DFT results

Within BEEF-vdW, IrCo3Ni (11-20) (#160) (film thickness 7.7 Å) is found to have an electronic DOS in a window of about ±0.2 eV centered on the Fermi energy of 1.244 states/eV per atom, a spin polarization near EF of -46.38 % and a maximum spin magnetic moment on a single atom of 1.880 μB. La3Cu4Al4 (#121) was studied in r2SCAN, where its electronic DOS in a window of about ±0.4 eV centered on the Fermi energy equals 0.532 states/eV per atom. SrAuP (#71) was studied in PBEsol (remark: without LO-TO splitting), where its highest Γ-point phonon frequency equals 348 1/cm. Cs2Au4AsP (#38) was studied in LDA (remark: doubtful: it includes the strain energy of another functional's geometry), where its ΔE_mix vs. Cmcm CsAu2P and Cmcm CsAu2As equals 4.379 meV/atom. In on the Zn site (site 1 of 2) in phenacite-type Zn2GeO4 (1 out of 12) was studied in HSE06, where its theoretical widest DOS gap near the Fermi level EF equals 3.574 eV and its theoretical highest occupied to lowest unoccupied eigenvalue gap equals 0.000 eV. Measurements on undoped Zn2GeO4 (R-3) find a band gap of 4.68 eV. CaMg2Hg3O6 (#12) was studied in LDA (remark: doubtful), where its effective mass of electrons equals 0.48 m₀. W on the vanadium site (site 3 of 3) in V10Si6C (#162) (1 out of 20) was studied in PET-OMAD-S (machine-learned potential), where its substitution energy equals 0.52 eV. Within HSE06, ordered Mg0.5Cd0.5Te (#25) is found to have a theoretical widest DOS gap near the Fermi level EF of 2.271 eV and a theoretical highest occupied to lowest unoccupied eigenvalue gap of 2.271 eV. Vanadium on the Ti site (site 1 of 3) in ZrTi5C6 (#164) (with 20% vanadium) was studied in r2SCAN, where its length of lattice vector a equals 3.089 Å, its lattice constant c equals 15.10 Å, its ⟨d⟩ from the doped site to its 6 NNs equals 2.125 Å and its relative variation of the volume per atom equals -2.210 %. A neutral vacancy on the S sublattice (site 4 of 4) in HfZrNb2S8 (#12) (vs. pure elements, 24 atoms/cell) was studied in r2SCAN+D3(BJ), where its energy of formation equals 4.09 eV. Within HSEsol, Si substituting for C in Co3GaC (Pm-3m) (1 in 7) is found to have an electronic DOS in a window of about ±0.4 eV centered on the Fermi energy of 0.338 states/eV per atom. A neutral In interstitial in MgLa2InN (#123) (vs. pure elements, 30 atoms/cell) was studied in HSE06 (remark: doubtful: it includes the strain energy of another functional's geometry), where its energy of formation equals 2.58 eV. Within vdW-DF3-opt1, the (10-11) surface of Y4Zr3O12 (R-3) (9.6 Å film) is found to have a theoretical VBM–CBM gap of 3.57 eV. Within HISS, Ta2Mo2Se5Te3 (#156) is found to have a maximum spin magnetic moment on a single atom of 0.552 μB. PtNiSi (001) (#129) (film thickness 12.0 Å) was studied in LDA (remark: doubtful: it includes the strain energy of another functional's geometry), where its surface energy γ equals 2.09 J m-2. Co substituting for Rh (site 2 of 2) in BaRh2Si2 (P21/c) (12.5% Co) was studied in WC, where its electronic DOS in a window of about ±0.4 eV centered on the Fermi energy equals 0.357 states/eV per atom. Within TASK, Lu on the Ta site in cubic double perovskite Sr2AlTaO6 (1 out of 4) is found to have a M_tot per cell of 2 μB and a maximum spin magnetic moment on a single atom of 0.175 μB. Neutral Au on the Pd site (site 2 of 4) in CrPd9Au2 (#123) (24-site supercell) was studied in PBEsol (remark: not the ground state; doubtful), where its M_tot per cell equals 5.558 μB. Within HSE06, Ir3Pt (11-20) (#166) (film thickness 4.1 Å) (remark: doubtful: it includes the strain energy of another functional's geometry) is found to have a surface energy γ of 2.86 J m-2. Pt4PdNi5 (#123) was studied in EAM (force field) (remark: without LO-TO splitting), where its highest Γ-point phonon frequency equals 249 1/cm. K4Pd2H6BrCl (Imm2) was studied in PBEsol (remark: doubtful), where its directionally averaged hole effective mass (harmonic mean) equals 0.866 m₀. Se on the S site (next to 1 Sb) in a sheet of SbS2 (1 out of 20) was studied in PBEsol, where its ionization potential (IP) equals 4.75 eV. The (0001) surface of RhCu2 (P-3m1) (12.5 Å film) was studied in PBEsol, where its E_vac − EF equals 5.09 eV. Within LDA, Cu8Sn (110) (#139) (film thickness 11.0 Å) is found to have an E_vac − EF of 4.87 eV.